DFT results

[DD-RSH-CAM] Al7 B1 N8 in Cm, Gd_B, ordered alloy (remark: this charge state isn't settled): d_min(Gd–N), q = +1 = 2.21 Å, Gd dopant offset from the lattice site at q = +1 = 0.13 Å, d_min(Gd–N), q = 0 = 2.23 Å, Gd dopant offset from the lattice site at q = 0 = 0.16 Å, d_min(Gd–N), q = -2 = 2.21 Å, Gd dopant offset from the lattice site at q = -2 = 0.14 Å